According to r2SCAN+rVV10 with HSE06 band edges, Ag vacancy in Ag2CdGeTeSe3 in Cm has a charge-state transition level (−1/0) referenced to the VBM of 0.03 eV and a charge-state transition level (−1/0) under the CBM of 0.66 eV.

According to r2SCAN, an electron trapped by its own lattice distortion in Ba₂CaF₆ in Immm (remark: the carrier may be free) has a self-trapping energy of 0.68 eV, an Ec − Et of 2.10 eV and a structural distortion energy ΔE_dist of 1.42 eV.

According to r2SCAN+rVV10, the AgTa₂F₁₂(001) surface in P1̄ (outermost layer F, subsurface F and TaF) has an Ag magnetic moment (topmost sites, within atomic spheres) of 0.62 μB.

According to r2SCAN+rVV10 with HSE06 band edges, Y on Rb's site in RbYS2 in R-3m (remark: further charges may be stable) has a number of unpaired electrons per defect of charge +2 of 0.00 and a number of unpaired electrons per defect of charge +1 of 1.